Compound; Symmetry; Functional; Result
LiGe3SbTe5; R3m; the study of doping limits (r2SCAN, against HSE06's band edges); "n-type pinning energy below the CBM 1.036 eV; p-type Fermi-level pinning energy above the valence-band maximum 0.26 eV"
Cu2CdSiSeS3; Cm; the study of doping limits (r2SCAN, against HSE06's band edges); "n-type pinning energy below the CBM 0.96 eV; p-type Fermi-level pinning energy above the valence-band maximum 0.21 eV"
AgAlSnTe4; I-4; the study of doping limits (r2SCAN+rVV10, against HSE06's band edges); "n-type pinning energy below the CBM 0.47 eV; p-type Fermi-level pinning energy above the valence-band maximum 0.28 eV"
SrZn2As2; P-3m1; the study of doping limits (r2SCAN+rVV10, against HSE06's band edges); "n-type pinning energy below the CBM 0.04 eV; p-type Fermi-level pinning energy above the valence-band maximum -0.96 eV"
SrBi2Te4; R-3m; the study of doping limits (r2SCAN+rVV10, against HSE06's band edges); "n-type pinning energy below the CBM 0.44 eV; p-type Fermi-level pinning energy above the valence-band maximum 0.59 eV; higher of the two doping limits, each measured into the gap from its band edge 0.59 eV"
InSbS3; Pnma; the study of doping limits (r2SCAN+rVV10, against HSE06's band edges); "n-type pinning energy below the CBM 0.21 eV; p-type Fermi-level pinning energy above the valence-band maximum 0.77 eV; min(n-type doping limit below CBM, p-type doping limit above VBM) 0.21 eV"
Cu2InAlS4; I-4; the study of doping limits (r2SCAN+rVV10, against HSE06's band edges); "n-type pinning energy below the CBM 0.508 eV; p-type Fermi-level pinning energy above the valence-band maximum -0.11 eV"
Ba4ZrN4; P-1; the study of doping limits (r2SCAN, against HSE06's band edges); "n-type pinning energy below the CBM 0.17 eV; p-type Fermi-level pinning energy above the valence-band maximum 0.73 eV; min(n-type doping limit below CBM, p-type doping limit above VBM) 0.17 eV"
Zn2GaO2N; Cmc2_1; the study of doping limits (r2SCAN+rVV10, against HSE06's band edges); "n-type pinning energy below the CBM -0.638 eV; p-type Fermi-level pinning energy above the valence-band maximum 2.19 eV"
CdIn4P4S; R3m; the study of doping limits (r2SCAN, against HSE06's band edges); "n-type pinning energy below the CBM -0.20 eV; p-type Fermi-level pinning energy above the valence-band maximum 0.38 eV"
hexagonal antiperovskite Ba3SbN; -; the study of doping limits (r2SCAN, against HSE06's band edges); "n-type pinning energy below the CBM -0.30 eV; p-type Fermi-level pinning energy above the valence-band maximum 0.28 eV"
Bi2GeSe4; R-3m; the study of doping limits (r2SCAN+rVV10, against HSE06's band edges); "n-type pinning energy below the CBM 0.37 eV; p-type Fermi-level pinning energy above the valence-band maximum 0.52 eV"
SrSiO3; Pm-3m; the study of doping limits (r2SCAN, against HSE06's band edges); "n-type pinning energy below the CBM 0.60 eV; p-type Fermi-level pinning energy above the valence-band maximum 0.85 eV"
ZnGaPS; R3m; the study of doping limits (r2SCAN+rVV10, against HSE06's band edges); n-type pinning energy below the CBM 0.72 eV
chalcopyrite lithium gallium telluride; -; the study of doping limits (r2SCAN, against HSE06's band edges); "n-type pinning energy below the CBM 0.85 eV; p-type Fermi-level pinning energy above the valence-band maximum 0.18 eV"
MgCd2ZnTe4; I-4; the study of doping limits (r2SCAN, against HSE06's band edges); "n-type pinning energy below the CBM -0.05 eV; p-type Fermi-level pinning energy above the valence-band maximum -0.07 eV"